According to r2SCAN, H4 Nb1 Ti1 in P4/mmm, #123 has a phonon-limited resistivity at 300 K along the most conductive direction (r2SCAN) of 21.08 μΩ·cm, a resistivity anisotropy ρ_max/ρ_min (r2SCAN) of 1.32, a phonon contribution to the resistivity at 77 K (Ziman formula, r2SCAN meta-GGA) of 3.13 μΩ·cm, a phonon-limited TCR at 300 K of 0.391 % per K, a τ_Drude (300 K, r2SCAN) of 12.5 fs and a plasma energy ħω_p (r2SCAN) of 4.13 eV. At the r2SCAN level, OsRhAl2 in Fm-3m shows a phonon-limited resistivity at 300 K along the most conductive direction (r2SCAN) of 2.56 μΩ·cm, a resistivity anisotropy ρ_max/ρ_min (r2SCAN) of 1, a phonon contribution to the resistivity at 77 K (Ziman formula, r2SCAN meta-GGA) of 0.31 μΩ·cm, a phonon-limited temperature coefficient of resistivity α (r2SCAN, 300 K) of 0.39 % per K, a τ_Drude (300 K, r2SCAN) of 40.0 fs and a plasma energy ħω_p (r2SCAN) of 6.92 eV. According to r2SCAN, Al3 Cu1 Y1 in I4mm, #107 has a phonon-limited resistivity at 300 K along the most conductive direction (r2SCAN) of 10.09 μΩ·cm, a resistivity anisotropy ρ_max/ρ_min (r2SCAN) of 1.82, a phonon contribution to the resistivity at 77 K (Ziman formula, r2SCAN meta-GGA) of 1.66 μΩ·cm, a phonon-limited temperature coefficient of resistivity α (r2SCAN, 300 K) of 0.378 % per K, a τ_Drude (300 K, r2SCAN) of 18.8 fs and a plasma energy ħω_p (r2SCAN) of 4.69 eV. At the r2SCAN level, N1 Sc3 Sn1 in Pm-3m, #221 shows a phonon-limited resistivity at 300 K along the most conductive direction (r2SCAN) of 33.21 μΩ·cm, a resistivity anisotropy ρ_max/ρ_min (r2SCAN) of 1, a phonon contribution to the resistivity at 77 K (Ziman formula, r2SCAN meta-GGA) of 3.75 μΩ·cm, a phonon-limited temperature coefficient of resistivity α (r2SCAN, 300 K) of 0.395 % per K, a τ_Drude (300 K, r2SCAN) of 10.7 fs and a plasma energy ħω_p (r2SCAN) of 3.71 eV. At the r2SCAN level, Heusler LiNi2Ge shows a phonon-limited resistivity at 300 K along the most conductive direction (r2SCAN) of 9.66 μΩ·cm, a resistivity anisotropy ρ_max/ρ_min (r2SCAN) of 1, a phonon contribution to the resistivity at 77 K (Ziman formula, r2SCAN meta-GGA) of 1.63 μΩ·cm, a phonon-limited TCR at 300 K of 0.36 % per K, a τ_Drude (300 K, r2SCAN) of 11.9 fs and a plasma energy ħω_p (r2SCAN) of 6.51 eV. According to r2SCAN, Cu4 Ga1 La1 in Cmmm, #65 has a phonon-limited resistivity at 300 K along the most conductive direction (r2SCAN) of 16.81 μΩ·cm, a resistivity anisotropy ρ_max/ρ_min (r2SCAN) of 1.59, a phonon contribution to the electrical resistivity at 77 K (Ziman formula) of 3.64 μΩ·cm, a phonon-limited temperature coefficient of resistivity α (r2SCAN, 300 K) of 0.351 % per K, a τ_Drude (300 K, r2SCAN) of 9.7 fs and a plasma energy ħω_p (r2SCAN) of 5.05 eV. At the r2SCAN level, Be1 Ni2 Si1 in Fm-3m, #225 shows a phonon-limited resistivity at 300 K along the most conductive direction (r2SCAN) of 7.90 μΩ·cm, a resistivity anisotropy ρ_max/ρ_min (r2SCAN) of 1, a phonon contribution to the resistivity at 77 K (Ziman formula, r2SCAN meta-GGA) of 1.02 μΩ·cm, a phonon-limited temperature coefficient of resistivity α (r2SCAN, 300 K) of 0.39 % per K, a τ_Drude (300 K, r2SCAN) of 10.6 fs and a plasma energy ħω_p (r2SCAN) of 7.64 eV. At the r2SCAN level, Al2 Ga1 Lu1 in P4/mmm, #123 shows a phonon-limited resistivity at 300 K along the most conductive direction (r2SCAN) of 8.67 μΩ·cm, a resistivity anisotropy ρ_max/ρ_min (r2SCAN) of 1.11, a phonon contribution to the resistivity at 77 K (Ziman formula, r2SCAN meta-GGA) of 1.28 μΩ·cm, a phonon-limited temperature coefficient of resistivity α (r2SCAN, 300 K) of 0.37 % per K, a τ_Drude (300 K, r2SCAN) of 12.5 fs and a plasma energy ħω_p (r2SCAN) of 6.48 eV.